DFT results

Task: estimate the LAK on r2SCAN geometries result for a Zn atom (neighbours O at 1.97, 2.03, 2.07, 2.13 and 2.14 Å; nearest metal Ga at 2.79 Å; 3.32 Å from the defect) at interstitial H (charge 0; as H on metal; nearest metals Zn at 1.8 Å, Zn at 2.4 Å, Ga at 2.7 Å, Ga at 2.8 Å and In at 3.3 Å) in amorphous In-Ga-Zn oxide (In:Ga:Zn = 1:3:6) (remark: a learned potential made the glass; the structure isn't a minimum in HSE06; this form is never the stable one in HSE06).
Answer: s contribution to the local spin moment in the PAW sphere -0.001 electrons, l = 1 projected spin population in the atom's PAW augmentation sphere -0.001 electrons and d-projected spin population within the atomic PAW sphere 0.001 electrons

Q: What does HSE06-D3//r2SCAN+rVV10 give for SiMe3(NMe2) adsorbed on bare GaN(10-10) (coverage 1.01 per nm², reacted: split into SiC4H12N (on Ga and N) and CH3 (on Ga), 1 Si-C bond opened) (remark: not checked against measurements; other products may be lower)?
A: The reactive adsorption energy from the gas (negative if exothermic) is -3.81 eV.